Cs5BiMo4O16 in C2/c, #15, F_O, site 8f at 0.2 0.44 0.49, in the growth that favours it most; r2SCAN with HSE06 band edges; formation energy at the VBM for charge state +1 -2.24 eV; formation energy at the VBM for charge state 0 1.32 eV; formation energy at the VBM for charge state -1 5.67 eV
ordered SnSe0.75S0.25 in Pm, #6, (102) face, top layer S, then Se, from the bulk band edges; HSE06; electron affinity (EA) 4.22 eV
KNa2O(OH) in I4mm, #107, Na_i, in the growth that favours it most; r2SCAN with HSE06 band edges; formation energy at the VBM for charge state +1 -1.42 eV; formation energy at the VBM for charge state 0 2.38 eV
Na3NbS4 in Fdd2, #43, (010) face, top layer S, then S, S and Na, from the bulk band edges; r2SCAN; electron affinity (EA) 3.80 eV
cubic magnesium peroxide, vacancy-mediated Mg self-diffusion, ion charge: 2, path: the easiest; HSE06 on a learned potential's paths; activation energy for migration 1.84 eV
La5O2NS4 in C2/m, #12, C_O, site 4i at 0.5 0 0.09; HSE06; (2+/3+) level relative to the valence band maximum 0.47 eV; (2+/3+) level's depth below the conduction band minimum 1.81 eV; (0/2+) level relative to the valence band maximum 1.16 eV; (0/2+) level's depth below the conduction band minimum 1.11 eV; acceptor ionization energy (−/0) 1.27 eV; (−/0) level's depth below the conduction band minimum 1.01 eV
Sr3PdIrO6 in C2/c, #15, (111) face, top layer Sr, then Sr and 2 O; r2SCAN; average surface stress (fxx + fyy)/2 (positive in tension) 1.0 N/m
MgGa2GeN4 in I-42m, #121, V_Mg; r2SCAN with HSE06 band edges; (2−/−) level relative to the valence band maximum 1.98 eV; (2−/−) level's depth below the conduction band minimum 1.45 eV
Hf3O3N2 in Cm, N vacancy, site 2a at 0.16 0 0.51, in the growth that favours it most; r2SCAN with HSE06 band edges (remark: further charges may be stable); formation energy at the VBM for charge state +3 -4.32 eV; formation energy at the VBM for charge state +2 -2.73 eV; formation energy at the VBM for charge state +1 -0.61 eV; formation energy at the VBM for charge state 0 3.25 eV; formation energy at the VBM for charge state -1 7.14 eV; formation energy at the VBM for charge state -2 11.35 eV
Mg2SnSe4 in Pnma, #62, (121) face, top layer Se (out of 3 Se), then 2 Se (out of 3 Se) and Se, from the bulk band edges; HSE06; electron affinity (EA) 4.37 eV
Bi3AsTe3 in P21/m, #11; r2SCAN+rVV10; energy above hull (E_hull) 73 meV per atom; cohesive energy 2.73 eV atom⁻¹; crystal density 7.70 g/cm3; formation energy E_f calculated with spin–orbit coupling (SOC) -0.060 eV atom⁻¹
Ti5Si1.5Ga1.5 in P63/mcm, random alloy; r2SCAN; mixing energy per atom (ΔE_mix) -3.4 meV per atom; regular-solution coefficient of the mixing energy -0.037 eV per shared site; total spin moment per atom 0.11 μB per atom; crystal density 5.04 g/cm3; relative volume deviation from Vegard's law 0.0 %